Calculated properties

formula; system; functional; remark; result
bare MgO(100) surface; ordered monolayer of the phosphonic acid C6H7O3P (R-PO(OH)2 → RPO3H* + H*, R = phenyl, H* on a surface anion), grafting density 3.25 molecules/nm², 2 per simulation cell; BEEF-vdW on rev-vdW-DF2 geometries; not checked against measurements; reaction energy per molecule relative to the uncoated surface and gas-phase molecules (negative = favorable) -2.23 eV
clean copper (110) surface; ordered monolayer of the amine C8H19N (R-NH2 → RNH2*, R = octyl), grafting density 4.46 molecules/nm², 2 per simulation cell; rev-vdW-DF2; "not checked against measurements; a thicker slab binds a little more weakly"; "reaction energy per molecule relative to the uncoated surface and gas-phase molecules (negative = favorable) -1.36 eV; monolayer formation energy per unit area from the uncoated surface and the gas (negative if favourable) -6.1 eV/nm²"
bare AlN(10-10) surface; ordered monolayer of the phosphonic acid C11H25O4P (R-PO(OH)2 → RPO3H* + H*, R = 11-hydroxyundecyl, H* on a surface anion), grafting density 3.24 molecules/nm², 1 per simulation cell; optB88-vdW on rev-vdW-DF2 geometries; "not checked against measurements; protons moved, so the layer isn't quite the equation's product"; reaction energy per molecule relative to the uncoated surface and gas-phase molecules (negative = favorable) -7.90 eV
hydroxylated rutile SnO2(110), with 4.7 terminal OH and 4.7 bridging OH per nm²; ordered monolayer of the silanetriol C6H8O3Si (O-H* + R-Si(OH)3 → O-Si(OH)2R* + H2O, R = phenyl), grafting density 3.11 molecules/nm², 2 per simulation cell; BEEF-vdW on rev-vdW-DF2 geometries; "not checked against measurements; sensitive to the slab's thickness; the silanes aren't cross-linked; includes a rearrangement of the surface"; reaction energy per molecule relative to the uncoated surface and gas-phase molecules (negative = favorable) -0.32 eV
clean platinum (111) surface; ordered monolayer of the alcohol C4H10O (R-OH → RO* + ½ H2, R = butyl), grafting density 3.75 molecules/nm², 1 per simulation cell; rev-vdW-DF2; not checked against measurements; "reaction energy per molecule relative to the uncoated surface and gas-phase molecules (negative = favorable) 0.05 eV; monolayer formation energy per unit area from the uncoated surface and the gas (negative if favourable) 0.2 eV/nm²; substrate work function before coating 5.98 eV"
clean monoclinic ZrO2(001); ordered monolayer of the sulfonic acid C6H6O3S (R-SO3H → RSO3* + H*, R = phenyl, H* on a surface anion), grafting density 2.48 molecules/nm², 2 per simulation cell; r²SCAN+rVV10 on rev-vdW-DF2 geometries; "not checked against measurements; the surface may rebuild to a lower form; includes a rearrangement of the surface"; reaction energy per molecule relative to the uncoated surface and gas-phase molecules (negative = favorable) -3.35 eV
clean wurtzite ZnO(10-10) slab; ordered monolayer of the alcohol C8H18O (R-OH → RO* + H*, R = octyl, H* on a surface anion), grafting density 4.47 molecules/nm², 3 per simulation cell; rev-vdW-DF2; "not checked against measurements; protons moved, so the layer isn't quite the equation's product"; "reaction energy per molecule relative to the uncoated surface and gas-phase molecules (negative = favorable) -1.94 eV; monolayer formation energy per unit area from the uncoated surface and the gas (negative if favourable) -8.7 eV/nm²"
bare Rh(111); ordered monolayer of the carboxylic acid C12H22O2 (R-COOH → RCOO* + ½ H2, R = undec-10-enyl), 4.6 molecules per nm², 2 per cell; BEEF-vdW on rev-vdW-DF2 geometries; not checked against measurements; "reaction energy per molecule relative to the uncoated surface and gas-phase molecules (negative = favorable) -1.14 eV; substrate work function before coating 5.36 eV"
4H-SiC(0001), with one OH on each top Si atom; ordered monolayer of the aminosilane C6H17NSi (O-H* + R-SiMe2(NMe2) → O-SiMe2R* + HNMe2, R = ethyl), 3.05 molecules per nm², 1 per cell; optB88-vdW on rev-vdW-DF2 geometries; "not checked against measurements; on the hexagonally stacked one of this polytype's two terraces"; reaction energy per molecule relative to the uncoated surface and gas-phase molecules (negative = favorable) -0.65 eV
bare rutile TiO2(110); ordered monolayer of the sulfonic acid C8H18O3S (R-SO3H → RSO3* + H*, R = octyl, H* on a surface anion), 3.49 molecules per nm², 2 per cell; BEEF-vdW on rev-vdW-DF2 geometries; "not checked against measurements; sensitive to the slab's thickness"; reaction energy per molecule relative to the uncoated surface and gas-phase molecules (negative = favorable) -1.95 eV
clean nickel (111) surface; ordered monolayer of the carboxylic acid C9H18O2 (R-COOH → RCOO* + ½ H2, R = octyl), grafting density 5.5 molecules/nm², 2 per simulation cell; BEEF-vdW on rev-vdW-DF2 geometries; not checked against measurements; "reaction energy per molecule relative to the uncoated surface and gas-phase molecules (negative = favorable) -0.92 eV; substrate work function before coating 5.28 eV"
clean aluminum (111) surface; ordered monolayer of the thiol C6H5F9S (R-SH → RS* + ½ H2, R = 1H,1H,2H,2H-perfluorohexyl), grafting density 2.9 molecules/nm², 1 per simulation cell; r²SCAN+rVV10 on rev-vdW-DF2 geometries; "not checked against measurements; a thicker slab binds a little more weakly"; reaction energy per molecule relative to the uncoated surface and gas-phase molecules (negative = favorable) -1.59 eV
clean cobalt (0001) surface; ordered monolayer of the carboxylic acid C11H5F17O2 (R-COOH → RCOO* + ½ H2, R = 1H,1H,2H,2H-perfluorodecyl), grafting density 3.81 molecules/nm², 2 per simulation cell; rev-vdW-DF2; not checked against measurements; "reaction energy per molecule relative to the uncoated surface and gas-phase molecules (negative = favorable) -1.64 eV; monolayer formation energy per unit area from the uncoated surface and the gas (negative if favourable) -6.2 eV/nm²; substrate work function before coating 5.23 eV"
Ge(111), with one H on each top Ge atom; ordered monolayer of the alkyne C10H18 (Ge-H* + R-C≡CH → Ge-CH=CHR*, R = octyl), 3.61 molecules per nm², 1 per cell; rev-vdW-DF2; not checked against measurements; "reaction energy per molecule relative to the uncoated surface and gas-phase molecules (negative = favorable) -2.49 eV; monolayer formation energy per unit area from the uncoated surface and the gas (negative if favourable) -9.0 eV/nm²"
clean ruthenium (0001) surface; ordered monolayer of the phosphonic acid C12H27O3P (R-PO(OH)2 → RPO3H* + ½ H2, R = dodecyl), grafting density 3.97 molecules/nm², 1 per simulation cell; r²SCAN+rVV10 on rev-vdW-DF2 geometries; not checked against measurements; "reaction energy per molecule relative to the uncoated surface and gas-phase molecules (negative = favorable) -3.27 eV; substrate work function before coating 5.17 eV"
clean silver (111) surface; ordered monolayer of the amine C4H11N (R-NH2 → RNH2*, R = butyl), grafting density 5.56 molecules/nm², 2 per simulation cell; BEEF-vdW on rev-vdW-DF2 geometries; "not checked against measurements; not every molecule is bonded to the surface"; reaction energy per molecule relative to the uncoated surface and gas-phase molecules (negative = favorable) -0.55 eV